Calculated properties

crystal & symmetry & method & net magnetization [μB/atom] \\
\hline
HfNiIrGa & F-43m & r²SCAN & 0.00 \\
GaV3CN & P-3m1, No. 164 & r²SCAN & 0.00 \\
Zn2NaCs3F9 & P-3m1, No. 164 & r²SCAN & 0.07 \\
U4Sr3N9 & R3, No. 146 & r²SCAN & 0.06 \\
Sn2IrSc8 & C2/m, No. 12 & r²SCAN & 0.00 \\
UMgTlCl6 & P-31c, No. 163 & r²SCAN+U & 0.33 \\
Ce2Ra2O5 & Pbam, No. 55 & r²SCAN+U & 0.00 \\
Ga2Cr3MoC2 & P3m1, No. 156 & r²SCAN & 0.21 \\
In3Co2Y3 & C2/m, No. 12 & r²SCAN & 0.00 \\
K3Ba2NpO6 & C2/m & r²SCAN & 0.17 \\
TaNiAl & Imma & r²SCAN & 0.11 \\
SnNi14V & P4/mmm, No. 123 & r²SCAN & 0.39 \\
WTa2Te4Se2 & P3m1, No. 156 & r²SCAN+rVV10 & 0.00 \\
Ba6Au3Ga & P21/m & r²SCAN & 0.00 \\
PuGeF6 & R-3m, No. 166 & r²SCAN+U & 0.00 \\
Fe2KRbCl8 & C2/m, No. 12 & r²SCAN+U+rVV10 & 0.00 \\
Rb2AgEuCl6 & Fm-3m & r²SCAN+rVV10 & 0.60 \\
InTaVO6 & C2/c & r²SCAN+U & 0.11 \\
CrNaFr2Cl6 & Fm-3m, No. 225 & r²SCAN+U+rVV10 & 0.00 \\
PuPbKBr6 & P4_2nm, No. 102 & r²SCAN+U & 0.56 \\
PdCuY2O6 & P2_1/c, No. 14 & r²SCAN+U & 0.10 \\
V9NiO15 & P-1, No. 2 & r²SCAN+U & 0.60 \\
Sr2Mn2Si2C & C2/m & r²SCAN & 0.00 \\
LiCaPuF8 & C2 & r²SCAN+U & 0.27 \\